The removal of one surface atom as SiCl(g) on partially Cl-substituted Si(100)-(2×1) with one OH and one H per dimer and all OH on the same side of the row, 2.5 OH nm⁻² exchanged for Cl (1.18 nm² cell) was studied in RPBE//r²SCAN+rVV10 (remark: not checked against measurements; an upper bound), where its ΔE_removal at the most favorable site found, with any ligands drawn from the surface equals 5.15 eV. Within RPBE//r²SCAN+rVV10, the removal of one surface atom as NH3(g) on GaN(0001), with OH on three in four of the top Ga atoms and H2O on the rest, after adsorbing 7.6 HF per nm² (1.05 nm² cell) (remark: not checked against measurements; a rebuilt layer, which a real surface needn't reach; an upper bound; the polar slab has an unscreened field; the starting surface has a lower form) is found to have a ΔE_removal at the most favorable site found, with any ligands drawn from the surface of -0.45 eV. The removal of one surface atom as Cu(g) on initially bare Cu(110), after adsorbing 16.7 H per nm² (0.72 nm² cell) was studied in RPBE//r²SCAN+rVV10 (remark: not checked against measurements; a rebuilt layer, which a real surface needn't reach; an upper bound), where its ΔE_removal at the most favorable site found, with any ligands drawn from the surface equals 3.17 eV. The removal of one surface atom as GeBr(g) on Ge(100)-p(2×2) + 4.7 Br/nm², adsorbed on the bare buckled-dimer surface (1.28 nm² cell) was studied in RPBE//r²SCAN+rVV10 (remark: not checked against measurements; an upper bound), where its ΔE_removal at the most favorable site found, with any ligands drawn from the surface equals 2.84 eV. Within r²SCAN+rVV10, the removal of one surface atom as GeBr4(g) on initially bare Si0.5Ge0.5(100), with buckled dimers (p(2×2)), after adsorbing 9.8 Br per nm² (1.23 nm² cell) (remark: not checked against measurements; a rebuilt layer, which a real surface needn't reach; an upper bound; one random arrangement of the alloy) is found to have a ΔE_removal at the most favorable site found, with any ligands drawn from the surface of 2.44 eV. The removal of one surface atom as H2O(g) on OH-covered amorphous HfO2 (6.7 nm⁻²) at a HCl coverage of 5.0 nm⁻² (1.20 nm² cell) was studied in r²SCAN+rVV10 (remark: not checked against measurements; a rebuilt layer, which a real surface needn't reach; an upper bound; one patch of a glass that a learned potential made), where its ΔE_removal at the most favorable site found, with any ligands drawn from the surface equals 0.91 eV. Within r²SCAN+rVV10, the removal of one surface atom as ZrBr4(g) on hydroxylated monoclinic ZrO2(-111), with 4.5 bridging OH per nm², after replacing 4.5 OH per nm² by Br (1.33 nm² cell) (remark: not checked against measurements; an upper bound) is found to have a ΔE_removal at the most favorable site found, with any ligands drawn from the surface of 7.68 eV. Within HSE06//r²SCAN+rVV10, the removal of one surface atom as CF4(g) on initially clean diamond(100)-(2×1) with symmetric dimers after adsorption of 23.7 F atoms per nm² (1.01 nm² cell) (remark: not checked against measurements; a rebuilt layer, which a real surface needn't reach; an upper bound; r2SCAN+rVV10's magnetism here may be an artefact) is found to have a ΔE_removal at the most favorable site found, with any ligands drawn from the surface of 1.86 eV. The removal of one surface atom as SiF4(g) on rearranged F-bearing amorphous SiO2 surface in which 2.1 O atoms per nm² have each been replaced by 2 F (1.45 nm² cell) was studied in HSE06//r²SCAN+rVV10 (remark: not checked against measurements; an upper bound; one patch of a glass that a learned potential made), where its ΔE_removal at the most favorable site found, with any ligands drawn from the surface equals 3.53 eV. Within r²SCAN+rVV10, the removal of one surface atom as SCl2(g) on monolayer MoS2, after replacing 5.7 S per nm² by Cl (1.40 nm² cell) (remark: not checked against measurements; a rebuilt layer, which a real surface needn't reach; an upper bound) is found to have a ΔE_removal at the most favorable site found, with any ligands drawn from the surface of 8.26 eV. Within r²SCAN+rVV10, the removal of one surface atom as Ni(g) on initially bare NiSi(010), in the setting Pnma, whose b is the shortest axis, after adsorbing 7.1 Cl per nm² (1.13 nm² cell) (remark: not checked against measurements; a rebuilt layer, which a real surface needn't reach; an upper bound; the starting surface has a lower form) is found to have a ΔE_removal at the most favorable site found, with any ligands drawn from the surface of 5.73 eV. The removal of one surface atom as Ni(g) on I-covered NiAl(110) at a coverage of 8.7 I atoms/nm², starting from the clean surface (0.92 nm² cell) was studied in rev-vdW-DF2//r²SCAN+rVV10 (remark: not checked against measurements; a rebuilt layer, which a real surface needn't reach; an upper bound), where its ΔE_removal at the most favorable site found, with any ligands drawn from the surface equals 5.42 eV. Within HSE06//r²SCAN+rVV10, the removal of one surface atom as NH3(g) on β-Si3N4(10-10) with 6.8 HF/nm² adsorbed on the bare surface (1.32 nm² cell) (remark: not checked against measurements; a rebuilt layer, which a real surface needn't reach; an upper bound) is found to have a ΔE_removal at the most favorable site found, with any ligands drawn from the surface of 0.39 eV. Within r²SCAN+rVV10, the removal of one surface atom as GaF3(g) on F-substituted β-Ga2O3(010) (rearranged, initially clean, 2.9 O replaced per nm², 2 F per replaced O) (1.37 nm² cell) (remark: not checked against measurements; a rebuilt layer, which a real surface needn't reach; an upper bound) is found to have a ΔE_removal at the most favorable site found, with any ligands drawn from the surface of 6.82 eV. The removal of one surface atom as Co(g) on initially bare CoSi2(111), ending in a Si-Co-Si trilayer, after adsorbing 8.2 H per nm² (1.10 nm² cell) was studied in rev-vdW-DF2//r²SCAN+rVV10 (remark: not checked against measurements; an upper bound), where its ΔE_removal at the most favorable site found, with any ligands drawn from the surface equals 7.15 eV. The removal of one surface atom as AlF3(g) on Al(100) + 6.3 F/nm² (adsorbed on the bare surface) (1.27 nm² cell) was studied in RPBE//r²SCAN+rVV10 (remark: not checked against measurements; a rebuilt layer, which a real surface needn't reach; an upper bound), where its ΔE_removal at the most favorable site found, with any ligands drawn from the surface equals 1.19 eV. Within HSE06//r²SCAN+rVV10, the removal of one surface atom as CF4(g) on 4H-SiC(0001), with one H on each top Si atom, after adsorbing 4.1 HF per nm² (0.98 nm² cell) (remark: not checked against measurements; a rebuilt layer, which a real surface needn't reach; an upper bound; on the hexagonally stacked one of this polytype's two terraces) is found to have a ΔE_removal at the most favorable site found, with any ligands drawn from the surface of 10.30 eV. The removal of one surface atom as NH3(g) on AlN(10-10), with one NH2 on each top Al and one H on each top N, after adsorbing 4.3 HCl per nm² (0.93 nm² cell) was studied in HSE06//r²SCAN+rVV10 (remark: not checked against measurements; an upper bound), where its ΔE_removal at the most favorable site found, with any ligands drawn from the surface equals 0.68 eV. Within r²SCAN+rVV10, the removal of one surface atom as ZnCl2(g) on initially clean amorphous InGaZnO4 after adsorption of 7.7 HCl/nm² (1.16 nm² cell) (remark: not checked against measurements; a rebuilt layer, which a real surface needn't reach; an upper bound; one patch of a glass that a learned potential made) is found to have a ΔE_removal at the most favorable site found, with any ligands drawn from the surface of 2.25 eV. Within r²SCAN+rVV10, the removal of one surface atom as AlF3(g) on rearranged F-bearing amorphous Al2O3 surface in which 3.6 O atoms per nm² have each been replaced by 2 F (1.11 nm² cell) (remark: not checked against measurements; a rebuilt layer, which a real surface needn't reach; an upper bound; one patch of a glass that a learned potential made) is found to have a ΔE_removal at the most favorable site found, with any ligands drawn from the surface of 3.34 eV. Within r²SCAN+rVV10, the removal of one surface atom as Mo(g) on Mo(110) + 3.6 N/nm² (adsorbed on the bare surface) (0.84 nm² cell) (remark: not checked against measurements; an upper bound) is found to have a ΔE_removal at the most favorable site found, with any ligands drawn from the surface of 7.25 eV. Within HSE06//r²SCAN+rVV10, the removal of one surface atom as H2O(g) on hydroxylated anatase TiO2(001) with 4.7 × 10¹⁴ terminal OH cm⁻² and 0.8 × 10¹⁴ adsorbed HCl cm⁻² (1.28 nm² cell) (remark: not checked against measurements; a rebuilt layer, which a real surface needn't reach; an upper bound) is found to have a ΔE_removal at the most favorable site found, with any ligands drawn from the surface of 0.55 eV. Within r²SCAN+rVV10, the removal of one surface atom as WF4(g) on W(110) + 21.2 F/nm² (adsorbed on the bare surface) (0.85 nm² cell) (remark: not checked against measurements; a rebuilt layer, which a real surface needn't reach; an upper bound) is found to have a ΔE_removal at the most favorable site found, with any ligands drawn from the surface of 4.62 eV. The removal of one surface atom as InH2(g) on H-covered InP(110) at a coverage of 10.9 H atoms/nm², starting from the clean surface (1.47 nm² cell) was studied in RPBE//r²SCAN+rVV10 (remark: not checked against measurements; a rebuilt layer, which a real surface needn't reach; an upper bound), where its ΔE_removal at the most favorable site found, with any ligands drawn from the surface equals 3.03 eV.